Simulation summary

orthorhombic NbTiSi4 (Pmma), gallium-on-silicon substitution (Ga_{Si}) (site 1 of 4), with 12.5% gallium
functional: DFT-PBEsol
remark: doubtful: the average over energy may be far from the value at the Fermi level itself, and can even change the other way
average DOS within approximately ±0.4 eV of the Fermi level: 0.320 states/eV per atom

MgZn2-type Re2Zr, neutral zirconium monovacancy (V_{Zr}), 36 atoms/cell
functional: DFT-PBEsol
remark: doubtful: the average over energy may be far from the value at the Fermi level itself, and can even change the other way
average DOS within approximately ±0.4 eV of the Fermi level: 0.864 states/eV per atom

L21 AlFe2V, zinc-on-iron substitution (Zn_{Fe}), 1 of 16 replaced
functional: PW91
average DOS within approximately ±0.4 eV of the Fermi level: 0.360 states/eV per atom

NbWS2Se2 (P3m1), Ta substituting for W, 1 in 4
functional: PBE+D3(BJ)
remark: doubtful
average DOS within approximately ±0.4 eV of the Fermi level: 0.503 states/eV per atom

PdAu (R-3m), Ag substituting for Au, under +0.8% of biaxial strain in the (0001) plane ({111} on the underlying cubic axes), 1 in 16
functional: DFT-PBEsol
remark: doubtful
average DOS within approximately ±0.4 eV of the Fermi level: 0.655 states/eV per atom

orthorhombic Al2NP (C222), oxygen-on-phosphorus substitution (O_{P}), +0.8% biaxial strain in the (110) plane (indexed on the ordered cell), 1 in 8
functional: DFT-PBE
average DOS within approximately ±0.4 eV of the Fermi level: 0.077 states/eV per atom

monoclinic SnSi4CGe4 (Cm), neutral silicon-on-germanium antisite defect (Si_{Ge}) (site 2 of 4), 30 atoms/cell
functional: revTPSS
average DOS within approximately ±0.4 eV of the Fermi level: 0.109 states/eV per atom

trigonal Hf2S2SeTe (P3m1)
functional: r²SCAN+rVV10
remark: doubtful: the average over energy may be far from the value at the Fermi level itself, and can even change the other way
average DOS within approximately ±0.4 eV of the Fermi level: 0.198 states/eV per atom

hexagonal W3Ta2CN4 (P-6m2)
functional: DFT-PBE
average DOS within approximately ±0.4 eV of the Fermi level: 0.393 states/eV per atom

WP (P-6m2), S substituting for P, 25% S
functional: DFT-PBEsol
average DOS within approximately ±0.4 eV of the Fermi level: 0.395 states/eV per atom

cubic NiO
functional: DFT-PBE
average DOS within approximately ±0.4 eV of the Fermi level: 0.586 states/eV per atom
degree of spin polarisation around EF: -12.19 %
maximum spin magnetic moment on a single atom: 1.450 μB
experiment: ordered moment = 1.8 μB (rock salt, for Ni, approximate)

hexagonal VMoS4 (P-6m2), arsenic-on-sulfur substitution (As_{S}) (next to 3 Mo), 1 of 16 replaced
functional: vdW-DF
average DOS within approximately ±0.4 eV of the Fermi level: 0.416 states/eV per atom
degree of spin polarisation around EF: -23.85 %
net magnetic moment of the simulation cell (spin only): 3.208 μB
maximum spin magnetic moment on a single atom: 0.881 μB